Calculated properties

Calculations on gaseous CaH (name: calcium monohydride) with binary-encounter-Bethe (BEB) theory on Hartree-Fock orbitals with an ωB97M-V threshold (remark: not checked against measurements) yield a Maxwellian EII rate coefficient at kT_e = 2 eV of 3.6e-15 m³/s, a Maxwellian EII rate coefficient at kT_e = 3 eV of 1.2e-14 m³/s, a Maxwellian EII rate coefficient at kT_e = 5 eV of 3.7e-14 m³/s and a Maxwellian EII rate coefficient at kT_e = 10 eV of 9.7e-14 m³/s. With r²SCAN with semicore states, we obtain for an O atom (bonded to 2 Ga and 1 Zn at 1.84 to 2.02 Å) in amorphous oxide of Ga and Zn in the atomic ratio 2:1 (non-defective cell, melt-quench realization 1) (remark: such values missed their lab check; a learned potential made the glass) a C_Q (e²qQ/h) of ¹⁷O of 5.06 MHz. Calculations on a single Mo adatom on Ti(0001) under 1.5% of biaxial tension with transition-state theory on PBEsol (remark: not checked against measurements; a lower route may have been missed; functionals disagree on its spin) yield a surface-diffusion hop rate per path, lowest-barrier direction, 25 °C of 2.4e+08 s⁻¹, a surface-diffusion hop rate per path, lowest-barrier direction, 100 °C of 1.4e+09 s⁻¹, a surface-diffusion hop rate per path, lowest-barrier direction, 250 °C of 1.1e+10 s⁻¹ and a surface-diffusion hop rate per path, lowest-barrier direction, 400 °C of 3.5e+10 s⁻¹. With ωB97M-V//ωB97X-D3(BJ), we obtain for the dissociation of NbOF⁻ into NbF and O⁻ in the gas phase (remark: not checked against measurements; unsure, as CCSD(T) disagrees; a ground state's spin is unsure) a dissociation energy at 0 K of 7.28 eV. Calculations on the GaSe monolayer supported on a polar α-In2Se3-like Ga2Se3 monolayer (1×1 on 1×1 supercell, polar layer strained to match, polarization pointing away from GaSe, which sits on the sixfold-coordinated side) with optB86b-vdW (remark: not checked against measurements) yield a VB offset (positive when the GaSe edge lies above the polar layer's) of 0.202 eV, a vacuum-aligned VBM of GaSe (vacuum taken below the polar layer) of -4.769 eV, a conduction band offset of GaSe relative to the polar layer of 1.221 eV and a GaSe CBM referenced to the vacuum level on the polar-layer side of -2.687 eV. With r²SCAN-D4//PBE0-D3(BJ), we obtain for the gas-phase reaction SbH2(tBu) → SbH + isobutane (remark: not checked against measurements; the products need a change of spin) a one-step enthalpy of the transition state relative to the reactants at 298 K of 167.6 kJ mol⁻¹. With DFT-LDA, we obtain for Sr-doped monoclinic Hf0.25Zr0.75O2 (P21/c) with Sr on 3.12% of cation sites and charge-compensating vacancies on 1.56% of O sites (fully relaxed, single Zr24Hf7SrO63 SQS) (remark: not checked against measurements) a theoretical band-gap energy (counting any defect levels) of 3.6 eV. Calculations on dissociative electron capture by gaseous POI to give PI + O⁻ with r²SCAN-D4//ωB97X-D3(BJ) (remark: not checked against measurements) yield a thermochemical threshold Eth(0 K) of 4.73 eV. With r²SCAN, we obtain for silicon impurity at the (11-23)[1-100] symmetric tilt boundary in hexagonal close-packed ruthenium (Ru-site substitution, d = 1.2 Å from the GB plane, GB area per solute 0.83 nm²) (remark: this method missed its lab check) an energy of the segregated solute minus that of the solute on a substitutional site in bulk Ru of -1.00 eV. Calculations on one H2O molecule in a-C:H with a hydrogen content of 36 at.% (simulation cell C96H54) (one simulation cell's bottleneck, ring of 17 C atoms, centered 1.56 Å from the closest atom of the pristine glass, closest contact O···H = 1.92 Å) with transition-state theory on r²SCAN+rVV10 (remark: not checked against measurements; the glass is a bond-switching model; for the intact gas, which may also react with the glass; uncertain by an order of magnitude or more; a real film may be far more permeable) yield a log10 permeability coefficient (mol m⁻¹ s⁻¹ Pa⁻¹) for that cell at 200 °C, dilute gas of -27.5 and a log10 permeability coefficient (mol m⁻¹ s⁻¹ Pa⁻¹) for that cell at 400 °C, dilute gas of -23.9. Calculations on SiMe2(NMe2)2 adsorbed on diamond(100)-(2×1), with one H on each dimer atom (undissociated, 0.99 molecules/nm²) with r²SCAN+rVV10 yield a surface deformation energy of 0.00 eV, an adsorbate distortion energy of 0.06 eV, an adsorbate-surface interaction energy relative to the deformed fragments of -0.56 eV and a nonlocal dispersion contribution to the adsorption energy of -0.47 eV. With r²SCAN with spin–orbit coupling, we obtain for HfCuSiAs (space group P4/nmm) (r2SCAN-optimized geometry) a Sharvin conductance per unit area through the (001) plane of 0.130 ×10¹⁵ S/m², a Sharvin conductance per unit area through the (100) plane of 0.305 ×10¹⁵ S/m², a Sharvin conductance per unit area through the (110) plane of 0.268 ×10¹⁵ S/m², a Sharvin conductance per unit area through the (101) plane of 0.291 ×10¹⁵ S/m² and a Sharvin conductance per unit area through the (111) plane of 0.262 ×10¹⁵ S/m². With harmonic transition-state theory on optB88-vdW//rev-vdW-DF2, we obtain for the reaction CO2* → CO* + O* on Si-terminated hexagonal MoSi2(10-11) (remark: the same calculation in rev-vdW-DF2 missed its lab check on barriers) a lg(k_fwd/s⁻¹) at 200 °C of 11.6, a lg(k_fwd/s⁻¹) at 300 °C of 12.1, a lg(k_fwd/s⁻¹) at 400 °C of 12.4, a log10 of the backward rate constant in site⁻¹ s⁻¹ at 300 °C and unit coverages of 1.2 and a log10 of the reaction probability per incident gas molecule at 300 °C of -0.2. With HSE, we obtain for Ga on Zn's site next to a vacancy of In in InGaZnO4 (space group P2/m) (Ga and Zn ordered in rows, charge -1, spin 1/2, on the In site with 6 O at a mean 2.19 Å, about Cs symmetry, nucleus: In with 6 O at 2.11 to 2.29 Å, 3.97 Å from the atom with the most spin, mean of 2 alike) a quadrupolar coupling constant CQ of ¹¹⁵In of -136 MHz, a η of 0.33 and a ∫(ρ↑ − ρ↓) dV over the atom's Voronoi cell of 0.000 electrons. Calculations on gaseous SnOI2 (name: diiodooxotin) with ωB97M-V//ωB97X-D3(BJ) (remark: not checked against measurements; probably a little low, as the bonds to iodine come out too short) yield a vertical electron affinity of 1.76 eV. With optB88-vdW//rev-vdW-DF2, we obtain for the reaction of Si3H8* with Br* to form SiH3SiH2SiH2* and HBr* on Si-terminated C49-TiSi2(021) (cell with a < c < b) (remark: the same calculation in rev-vdW-DF2 missed its lab check; an adsorbate has partly split) an activation energy relative to the separately adsorbed reactants of 1.18 eV. Calculations on the reaction N-MoCl4* + NH3 + NH3 → N-MoCl3(NH2)* + NH3·HCl (co-reactant's ligand exchange; following N-H* + MoCl5 → N-MoCl4* + HCl; the grafted Mo is bonded to one N of the surface; one surface proton has also moved) on β-Si3N4(0001) with 6.0 NH2 and 6.0 NH per nm² (1.50 nm² cell) with HSE06-D3(BJ)//r²SCAN+rVV10 (remark: r2SCAN+rVV10 missed its lab check on barriers; the saddle may be that of another motion) yield an activation energy with respect to the adsorbed reactant of 0.94 eV, a transition-state energy relative to the separated reactants of -0.32 eV and a reverse barrier from an intermediate of 0.52 eV. With harmonic transition-state theory on RPBE//rev-vdW-DF2, we obtain for the reaction SiFI* → SiI* + F* on Ni-terminated δ-Ni2Si(100) (axes b < a < c) (remark: an adsorbate has partly split) a lg(k_fwd/s⁻¹) at 200 °C of -1.8, a lg(k_fwd/s⁻¹) at 300 °C of 0.7 and a lg(k_fwd/s⁻¹) at 400 °C of 2.5. With ωB97M-V/SMD//B3LYP-D4, we obtain for the aqueous cleavage of the Si-N bond of Si(NH2)2F-NHSiH3 (a cluster model of silicon nitride) by H2O2 (keeping its O-O bond) (1 M etchant, 3 more waters treated explicitly, associative channel) (remark: this method missed its lab check) an electronic energy of the fourth transition state (hydrogen transfer) relative to the isolated reactants of -69.9 kJ mol⁻¹, an electronic energy of the fourth intermediate (an adduct) with respect to the isolated reactants of -71.4 kJ mol⁻¹, an electronic energy of the fifth transition state relative to the separated reactants (Si-O forms) of -43.0 kJ/mol, a relative electronic energy of adduct IM5 (separated reactants as zero) of -118.0 kJ mol⁻¹, an electronic energy of the sixth transition state relative to the separated reactants (H transfer) of -83.6 kJ/mol and an electronic energy of the sixth intermediate relative to the separated reactants (adduct) of -93.4 kJ/mol. With LAK on r²SCAN geometries, we obtain for an O atom (bonded to 4 In; 3.27 Å from the defect) at an O vacancy (charge +2; the missing O was bonded to 3 In; nearest metals In at 2.1 Å, In at 2.5 Å, In at 3.3 Å, In at 3.4 Å and In at 3.5 Å) in amorphous-phase In2O3 (remark: such values missed their lab check; a learned potential made the glass; includes a lasting rearrangement of the glass; the sign means little, as η is near 1) a C_Q (e²qQ/h) of ¹⁷O of -2.49 MHz. With PBEsol on rescaled r²SCAN geometries, we obtain for a single O atom inserted into amorphous W36Si14N50 (in one cell, at the highest saddle of the easiest endless path, with nearby atoms W 2.01, W 2.03, W 2.06, Si 2.11, N 2.23 Å away, without zero-point energy) (remark: not checked against measurements; for H in metallic glasses such barriers are mostly above the measured ones; a learned potential made the glass) an overall activation barrier per atom for permeation from triplet O2 in the gas phase of -0.78 eV and an activation energy for diffusion of 3.33 eV. With r²SCAN, we obtain for amorphous indium zinc oxide (1:2 In:Zn) with one O replaced by F (charge -1, as a fluoride ion, with two electrons trapped near it, with F bonded to Zn at 2.10 Å, Zn at 2.15 Å, In at 2.22 Å) (remark: a learned potential made the glass; in a larger cell the conduction band may take its electrons) an ω_max of the defect (harmonic, host fixed) of 328 cm⁻¹ and a q_Bader of that F of -0.81 e. With RPBE//rev-vdW-DF2, we obtain for the reaction cyclo[C(CH)CCHCHCH]* → cyclo[C(CH)CCCHCH]* + H* on Si-terminated IrSi(011) (axes b < a < c) an activation energy from the adsorbed reactant of 1.36 eV. With B2GP-PLYP-D3(BJ)//ωB97X-D3(BJ), we obtain for the gas-phase dissociative electron attachment e⁻ + NtBu → (CH3)2CN⁻ + CH3 (parent molecule: tert-butylnitrene) (remark: not checked against measurements) a thermochemical threshold Eth(0 K) of 0.22 eV.